formula  space group  method  formation energy from the elements [eV/atom]
ordered Sn0.5Ge1.5C3  Imm2  r2SCAN  0.8